We ran DD-r²SCAN + one-dimensional multiphonon theory with HSE06 coupling on arsenic on the nitrogen site complexed with arsenic on the nitrogen site in GaN (gallium nitride) (spin state with total moment 0 μB for defect charge +2 and 1 μB for defect charge +1) (remark: depends on where the coupling is taken; such values missed their lab check badly, and real capture can be far faster) and found that its direct MPE hole capture cross section at 300 K (initial charge +1) is 3.4e-17 cm². When the oxygen vacancy complexed with magnesium on the zinc site in ZnO (zinc oxide) (spin state with total moment 0 μB for defect charge +2 and 1 μB for defect charge +1) is calculated with HISS + one-dimensional multiphonon theory with HSE06 coupling (remark: one charge is never the lowest (negative U); the pair isn't bound at some charges; from an extrapolated curve; near or past the s-wave limit, so it only shows fast capture; such values missed their lab check badly, and real capture can be far faster), the direct multiphonon electron capture cross-section at 300 K, charge state +2 is 3.1e-12 cm². We ran r²SCAN + one-dimensional multiphonon theory with HSE06 coupling on a hydrogen interstitial defect in zincblende ZnS (spin state with total moment 0 μB for defect charge +1 and 1 μB for defect charge 0) (remark: a lower electronic state was found; one charge is never the lowest (negative U); one vibration describes it poorly; from an extrapolated curve; other routes probably dominate; such values missed their lab check badly, and real capture can be far faster) and found that its direct multiphonon electron capture cross-section at 300 K, charge state +1 is 2.7e-19 cm². When a hydrogen interstitial defect complexed with the silicon vacancy in 4H-SiC (space group #186) (h configuration on the Si sublattice, M(q = -1) = 2 μ_B, M(q = -2) = 1 μ_B, with the q = -2 state metastable) is calculated with DD-r²SCAN + one-dimensional multiphonon theory with HSE06 coupling (remark: the spin is unsure; from an extrapolated curve; such values missed their lab check badly, and real capture can be far faster), the direct multiphonon electron capture cross-section at 300 K, charge state -1 is 5.8e-20 cm². We ran r²SCAN + one-dimensional multiphonon theory with HSE06 coupling on carbon on the oxygen site in A-type La2O3 (μ_tot(q = +4) = 0 μB, μ_tot(q = +3) = 1 μB, q = +4 in a metastable atomic configuration) (remark: one charge is never the lowest (negative U); from an extrapolated curve; other routes probably dominate; such values missed their lab check badly, and real capture can be far faster) and found that its direct multiphonon electron capture cross-section at 300 K, charge state +4 is 3.9e-18 cm². We ran HSE06 + one-dimensional multiphonon theory on manganese on the boron site in zincblende BN (μ_tot(q = +1) = 3 μB, μ_tot(q = 0) = 4 μB, q = +1 in a metastable atomic configuration) (remark: from an extrapolated curve; such values missed their lab check badly, and real capture can be far faster) and found that its direct MPE hole capture cross section at 300 K (initial charge 0) is 8.3e-18 cm², its direct MPE hole capture cross section at 150 K (initial charge 0) is 9.2e-18 cm², its direct MPE hole capture cross section at 450 K (initial charge 0) is 1.1e-17 cm², its direct multiphonon hole capture coefficient at 300 K for the defect in charge state 0 is 9.7e-11 cm³/s and its activation energy of the hole capture cross section near 300 K for charge state 0 is 0.01 eV. When iron on the magnesium site in MgO (magnesium oxide) (spin state with total moment 4 μB for defect charge 0 and 3 μB for defect charge -1) is calculated with HISS + one-dimensional multiphonon theory with HSE06 coupling (remark: the carrier changes its orbital on the way; other routes probably dominate; such values missed their lab check badly, and real capture can be far faster), the direct multiphonon electron capture cross-section at 300 K, charge state 0 is 1.7e-19 cm². When tungsten on the indium site in InP (indium phosphide) (spin state with total moment 2 μB for defect charge +1 and 1 μB for defect charge 0) is calculated with r²SCAN + one-dimensional multiphonon theory with HSE06 coupling (remark: other routes probably dominate; such values missed their lab check badly, and real capture can be far faster), the direct multiphonon electron capture cross-section at 300 K, charge state +1 is 2.1e-20 cm². When a hydrogen interstitial defect complexed with the oxygen vacancy in monoclinic HfO2 (space group #14) (O site with Hf coordination number 4 and average bond distance 2.20 Å, supercell moment 0 μB for charge -1, 1 μB for charge -2) is calculated with DD-r²SCAN + one-dimensional multiphonon theory with HSE06 coupling (remark: such values missed their lab check badly, and real capture can be far faster), the direct multiphonon electron capture cross-section at 300 K, charge state -1 is 6.1e-16 cm². When a nickel interstitial defect complexed with nitrogen on a lattice site in Si (spin state with total moment 1 μB for defect charge 0 and 0 μB for defect charge -1) is calculated with HSE06 + one-dimensional multiphonon theory (remark: from an extrapolated curve; other routes probably dominate; such values missed their lab check badly, and real capture can be far faster), the direct MPE hole capture cross section at 300 K (initial charge -1) is 1e-16 cm², the direct MPE hole capture cross section at 150 K (initial charge -1) is 4.9e-18 cm², the direct MPE hole capture cross section at 450 K (initial charge -1) is 6.2e-16 cm², the direct multiphonon hole capture coefficient at 300 K for the defect in charge state -1 is 1.6e-09 cm³/s and the activation energy of the hole capture cross section near 300 K for charge state -1 is 0.12 eV. When iron on the aluminum site in rhombohedral LaAlO3 (spin state with total moment 4 μB for defect charge +1 and 5 μB for defect charge 0) is calculated with HSE06 + one-dimensional multiphonon theory (remark: the carrier changes its orbital on the way; from an extrapolated curve; such values missed their lab check badly, and real capture can be far faster), the direct MPE hole capture cross section at 300 K (initial charge 0) is 2e-15 cm², the direct MPE hole capture cross section at 150 K (initial charge 0) is 3.2e-15 cm², the direct MPE hole capture cross section at 450 K (initial charge 0) is 1.5e-15 cm², the direct multiphonon hole capture coefficient at 300 K for the defect in charge state 0 is 1.5e-08 cm³/s and the activation energy of the hole capture cross section near 300 K for charge state 0 is -0.02 eV. When interstitial O in wurtzite AlN (space group P63mc) (net spin 1 μB at charge -1 and 0 μB at charge -2, in a metastable form at charge -1) is calculated with DD-r²SCAN + one-dimensional multiphonon theory with HSE06 coupling (remark: one charge is never the lowest (negative U); such values missed their lab check badly, and real capture can be far faster), the direct multiphonon electron capture cross-section at 300 K, charge state -1 is 6.2e-23 cm². When an oxygen interstitial in monoclinic ZrO2 (space group #14) (spin state with total moment 1 μB for defect charge +1 and 0 μB for defect charge 0) is calculated with HISS + one-dimensional multiphonon theory with HSE06 coupling (remark: one charge is never the lowest (negative U); one vibration describes it poorly; the host also self-traps holes; such values missed their lab check badly, and real capture can be far faster), the direct MPE hole capture cross section at 300 K (initial charge 0) is 3e-15 cm². When the zinc vacancy complexed with nitrogen on the oxygen site in monoclinic InGaZnO4 (indium gallium zinc oxide) (space group #10) (cations ordered, O site, first shell of 2 Ga + 2 Zn with mean distance 1.99 Å, m_tot = 1 μB at q = +2 and 2 μB at q = +1, metastable (not lowest-energy) state at q = +2) is calculated with DD-r²SCAN + one-dimensional multiphonon theory with HSE06 coupling (remark: the same atoms are lower as another defect; the carrier changes its orbital on the way; from an extrapolated curve; other routes probably dominate; such values missed their lab check badly, and real capture can be far faster), the direct multiphonon electron capture cross-section at 300 K, charge state +2 is 3.5e-16 cm². When technetium on the aluminum site in alpha-Al2O3 (spin state with total moment 1 μB for defect charge -1 and 0 μB for defect charge -2) is calculated with HISS + one-dimensional multiphonon theory with HSE06 coupling (remark: a lower electronic state was found; such values missed their lab check badly, and real capture can be far faster), the direct multiphonon electron capture cross-section at 300 K, charge state -1 is 7.6e-19 cm². We ran r²SCAN + one-dimensional multiphonon theory with HSE06 coupling on a molybdenum interstitial defect in GaAs (gallium arsenide) (spin state with total moment 2 μB for defect charge +2 and 1 μB for defect charge +1) (remark: from an extrapolated curve; other routes probably dominate; such values missed their lab check badly, and real capture can be far faster) and found that its direct multiphonon electron capture cross-section at 300 K, charge state +2 is 3.7e-23 cm². We ran DD-r²SCAN + one-dimensional multiphonon theory with HSE06 coupling on Zr on Y's site in cubic Y2O3 (space group Ia-3) (on the Y site with 6 O neighbours at a mean 2.28 Å, net spin 1 μB at charge 0 and 0 μB at charge -1, in a metastable form at charge 0) (remark: such values missed their lab check badly, and real capture can be far faster) and found that its direct multiphonon electron capture cross-section at 300 K, charge state 0 is 2.8e-14 cm². We ran r²SCAN + one-dimensional multiphonon theory with HSE06 coupling on the oxygen vacancy complexed with nitrogen on the oxygen site in c-In2O3 (μ_tot(q = +2) = 1 μB, μ_tot(q = +1) = 0 μB, q = +2 in a metastable atomic configuration) (remark: one charge is never the lowest (negative U); the host also self-traps holes; the repulsion is overstated; such values missed their lab check badly, and real capture can be far faster) and found that its direct MPE hole capture cross section at 300 K (initial charge +1) is 7.9e-21 cm². We ran DD-r²SCAN + one-dimensional multiphonon theory with HSE06 coupling on an oxygen interstitial complexed with zirconium on the silicon site in α-quartz SiO2 (space group #154) (spin state with total moment 0 μB for defect charge 0 and 1 μB for defect charge -1) (remark: a lower electronic state was found; other routes probably dominate; such values missed their lab check badly, and real capture can be far faster) and found that its direct MPE hole capture cross section at 300 K (initial charge -1) is 7.3e-19 cm². We ran DD-r²SCAN + one-dimensional multiphonon theory with HSE06 coupling on Cu on Ti's site in tetragonal SrTiO3 (space group I4/mcm) (net spin 2 μB at charge -1 and 1 μB at charge -2) (remark: depends on the cell's size; may include a distortion of the host itself; other routes probably dominate; such values missed their lab check badly, and real capture can be far faster) and found that its direct MPE hole capture cross section at 300 K (initial charge -2) is 3.8e-16 cm². We ran DD-r²SCAN + one-dimensional multiphonon theory with HSE06 coupling on the oxygen vacancy complexed with beryllium on the gallium site in beta-Ga2O3 (space group #12) (Ga site: 6-fold O coordination, mean distance 2.00 Å, O site: 3-fold Ga coordination, mean distance 1.87 Å, net moment 1 μB (q = 0) and 0 μB (q = -1), metastable geometry for q = 0) (remark: one charge is never the lowest (negative U); such values missed their lab check badly, and real capture can be far faster) and found that its direct multiphonon electron capture cross-section at 300 K, charge state 0 is 4.3e-15 cm². We ran HISS + one-dimensional multiphonon theory with HSE06 coupling on lanthanum on the calcium site in fluorite CaF2 (μ_tot(q = 0) = 1 μB, μ_tot(q = -1) = 0 μB, q = 0 in a metastable atomic configuration) (remark: a lower electronic state was found; near or past the s-wave limit, so it only shows fast capture; such values missed their lab check badly, and real capture can be far faster) and found that its direct multiphonon electron capture cross-section at 300 K, charge state 0 is 8.6e-14 cm². When vanadium on the titanium site in anatase TiO2 (space group #141) (spin state with total moment 1 μB for defect charge 0 and 2 μB for defect charge -1) is calculated with r²SCAN + one-dimensional multiphonon theory with HSE06 coupling (remark: the host also self-traps holes; from an extrapolated curve; other routes probably dominate; depends on where the coupling is taken; such values missed their lab check badly, and real capture can be far faster), the direct MPE hole capture cross section at 300 K (initial charge -1) is 2.4e-23 cm². When the nitrogen vacancy complexed with oxygen on the nitrogen site in beta-Si3N4 (first N site 3-coordinate by Si, mean 1.73 Å, second N site 3-coordinate by Si, mean 1.74 Å, spin-only moments 0 μB (charge -2) and 1 μB (charge -3)) is calculated with HSE06 + one-dimensional multiphonon theory (remark: the repulsion is overstated; such values missed their lab check badly, and real capture can be far faster), the direct multiphonon electron capture cross-section at 300 K, charge state -2 is 4.4e-21 cm², the direct multiphonon electron capture cross-section at 150 K, charge state -2 is 1.3e-22 cm², the direct multiphonon electron capture cross-section at 450 K, charge state -2 is 2.3e-20 cm², the electron capture coefficient Cn at 300 K by direct multiphonon capture, initial charge state -2 is 6.1e-14 cm³/s and the Eσ for electron capture near 300 K, initial charge state q = -2 is 0.11 eV. When a zirconium–oxygen divacancy in ordered Hf0.5Zr0.5O2 (space group #7) (at an O site coordinated by 1 Hf and 2 Zr (mean distance 2.11 Å), magnetic moment 1 μB in charge state +1 and 0 μB in charge state 0, metastable configuration in charge state +1) is calculated with HSE06 + one-dimensional multiphonon theory (remark: the carrier changes its orbital on the way; the host also self-traps holes; from an extrapolated curve; other routes probably dominate; such values missed their lab check badly, and real capture can be far faster), the direct MPE hole capture cross section at 300 K (initial charge 0) is 4.5e-18 cm², the direct MPE hole capture cross section at 150 K (initial charge 0) is 6.6e-18 cm², the direct MPE hole capture cross section at 450 K (initial charge 0) is 3.5e-18 cm², the direct multiphonon hole capture coefficient at 300 K for the defect in charge state 0 is 3.3e-11 cm³/s and the activation energy of the hole capture cross section near 300 K for charge state 0 is -0.02 eV. We ran DD-r²SCAN + one-dimensional multiphonon theory with HSE06 coupling on the zinc vacancy in ZnTe (zinc telluride) (spin state with total moment 1 μB for defect charge -1 and 0 μB for defect charge -2) (remark: from an extrapolated curve; other routes probably dominate; such values missed their lab check badly, and real capture can be far faster) and found that its direct MPE hole capture cross section at 300 K (initial charge -2) is 9.1e-19 cm². When scandium on the cerium site in ceria (CeO2) (space group #225) (spin state with total moment 2 μB for defect charge +1 and 1 μB for defect charge 0) is calculated with DD-r²SCAN + one-dimensional multiphonon theory with HSE06 coupling (remark: the same atoms are lower as another defect; the carrier changes its orbital on the way; from an extrapolated curve; such values missed their lab check badly, and real capture can be far faster), the direct MPE hole capture cross section at 300 K (initial charge 0) is 1.9e-14 cm². We ran HISS + one-dimensional multiphonon theory with HSE06 coupling on nitrogen on the oxygen site in tetragonal GeO2 (spin state with total moment 1 μB for defect charge 0 and 0 μB for defect charge -1) (remark: other routes probably dominate; depends on where the coupling is taken; such values missed their lab check badly, and real capture can be far faster) and found that its direct multiphonon electron capture cross-section at 300 K, charge state 0 is 8.3e-19 cm².